DFT results

* W2Ir9Pt (space group P4/mmm, #123), neutral tungsten-site vacancy (V_W), vs. pure elements, 48 atoms/cell: HSE06 (remark: doubtful: it includes the strain energy of another functional's geometry) formation energy 4.00 eV
* PdCu3 (space group I4/mmm), (100) surface, 5.5 Å film: HISS+SOC (remark: doubtful: it includes the strain energy of another functional's geometry) surface energy 1.42 J/m2